Computed values

We ran rev-vdW-DF2 on Ni/Si-terminated NiSi(111) with adsorbed H₂ (remark: this method missed its lab check on binding energies) and found that its harmonic free energy of adsorption at 10 Pa (200 °C) is 0.58 eV, its harmonic free energy of adsorption at 10 Pa (300 °C) is 0.70 eV and its harmonic free energy of adsorption at 10 Pa (400 °C) is 0.82 eV.
When N(CH3)3 adsorbed on W(110) is calculated with r²SCAN+rVV10//rev-vdW-DF2 (remark: the same calculation in rev-vdW-DF2 missed its lab check on binding energies), the harmonic free energy of adsorption at 10 Pa (200 °C) is -0.14 eV, the harmonic free energy of adsorption at 10 Pa (300 °C) is 0.12 eV and the harmonic free energy of adsorption at 10 Pa (400 °C) is 0.37 eV.
When SiHF3 adsorbed on Si-terminated Mo5Si3(110) is calculated with rev-vdW-DF2 (remark: this method missed its lab check on binding energies; some starts fell apart, so it may be short-lived), the harmonic free energy of adsorption at 10 Pa (200 °C) is 0.86 eV, the harmonic free energy of adsorption at 10 Pa (300 °C) is 1.08 eV and the harmonic free energy of adsorption at 10 Pa (400 °C) is 1.29 eV.
We ran RPBE//rev-vdW-DF2 on the MoCl₄ adsorbate on the mixed molybdenum/nitrogen termination of beta-Mo₂N(001) (remark: the same calculation in rev-vdW-DF2 missed its lab check on binding energies) and found that its harmonic free energy of adsorption at 10 Pa (200 °C) is -2.31 eV, its harmonic free energy of adsorption at 10 Pa (300 °C) is -2.01 eV and its harmonic free energy of adsorption at 10 Pa (400 °C) is -1.72 eV.
When CFCOH* on Rh(211) is calculated with optB88-vdW//rev-vdW-DF2 (remark: the same calculation in rev-vdW-DF2 missed its lab check on binding energies), the harmonic free energy of adsorption at 10 Pa (200 °C) is -3.14 eV, the harmonic free energy of adsorption at 10 Pa (300 °C) is -2.84 eV and the harmonic free energy of adsorption at 10 Pa (400 °C) is -2.55 eV.
When surface-bound CH₄ on silicon-terminated NiSi₂(111) is calculated with optB88-vdW//rev-vdW-DF2 (remark: the same calculation in rev-vdW-DF2 missed its lab check on binding energies), the harmonic free energy of adsorption at 10 Pa (200 °C) is 0.62 eV, the harmonic free energy of adsorption at 10 Pa (300 °C) is 0.77 eV and the harmonic free energy of adsorption at 10 Pa (400 °C) is 0.91 eV.
We ran RPBE//rev-vdW-DF2 on Cl(ads) on CoSi(100), Co/Si-terminated (remark: the same calculation in rev-vdW-DF2 missed its lab check on binding energies) and found that its harmonic free energy of adsorption at 10 Pa (200 °C) is -2.02 eV, its harmonic free energy of adsorption at 10 Pa (300 °C) is -1.81 eV and its harmonic free energy of adsorption at 10 Pa (400 °C) is -1.61 eV.
When Al/Co-terminated CoAl(110) with adsorbed AlH₃ is calculated with optB88-vdW//rev-vdW-DF2 (remark: the same calculation in rev-vdW-DF2 missed its lab check on binding energies), the harmonic free energy of adsorption at 10 Pa (200 °C) is -2.27 eV, the harmonic free energy of adsorption at 10 Pa (300 °C) is -2.04 eV and the harmonic free energy of adsorption at 10 Pa (400 °C) is -1.81 eV.
When CH₃NC(CH₃)NCH₂/ScSi(010) (Sc/Si-terminated, axis convention c < a < b) is calculated with optB88-vdW//rev-vdW-DF2 (remark: the same calculation in rev-vdW-DF2 missed its lab check on binding energies; the program warned about an electronic state), the harmonic free energy of adsorption at 10 Pa (200 °C) is -2.01 eV, the harmonic free energy of adsorption at 10 Pa (300 °C) is -1.72 eV and the harmonic free energy of adsorption at 10 Pa (400 °C) is -1.43 eV.
We ran RPBE//rev-vdW-DF2 on PtF3 adsorbed on Si-terminated PtSi(011) (axes b < a < c) (remark: the same calculation in rev-vdW-DF2 missed its lab check on binding energies; some starts fell apart, so it may be short-lived) and found that its harmonic free energy of adsorption at 10 Pa (200 °C) is -2.95 eV, its harmonic free energy of adsorption at 10 Pa (300 °C) is -2.68 eV and its harmonic free energy of adsorption at 10 Pa (400 °C) is -2.40 eV.
We ran optB88-vdW//rev-vdW-DF2 on SiHCl3 adsorbed on Si-terminated tetragonal MoSi2(112) (remark: the same calculation in rev-vdW-DF2 missed its lab check on binding energies) and found that its harmonic free energy of adsorption at 10 Pa (200 °C) is 0.69 eV, its harmonic free energy of adsorption at 10 Pa (300 °C) is 0.92 eV and its harmonic free energy of adsorption at 10 Pa (400 °C) is 1.15 eV.
When Ru(cymene)(tmm) adsorbed on Ru(0001) (cymene: p-cymene, tmm: trimethylenemethane) is calculated with optB88-vdW//rev-vdW-DF2 (remark: the same calculation in rev-vdW-DF2 missed its lab check on binding energies), the harmonic free energy of adsorption at 10 Pa (200 °C) is -0.39 eV, the harmonic free energy of adsorption at 10 Pa (300 °C) is -0.09 eV and the harmonic free energy of adsorption at 10 Pa (400 °C) is 0.20 eV.